First-principles data

Within r2SCAN, the (001) surface of tetragonal Al8Cr [No. 139] (t_film = 3.9 Å) is found to have a maximum local spin moment of 3.795 μB. Within HSE06, a Si atom occupying an Al lattice site in orthorhombic AlGeO5Y [No. 55] (sublattice concentration 1/4) is found to have a computed width of the largest electronic gap close to EF of 4.487 eV, a computed gap between the highest occupied and lowest unoccupied levels of 0.379 eV, a total spin moment per cell of 1 μB and a maximum local spin moment of 0.082 μB. Within PET-MAD-S 1.6 (machine-learned potential), neutral H at an interstitial site in tetragonal B2VW2 [No. 127] (30-atom supercell, referenced to the pure elements) is found to have a formation energy E_f of 0.8 eV. Within r2SCAN, tetragonal Au4In8TiZr3 [No. 139] is found to have an average volume per atom of 20 Å3/atom.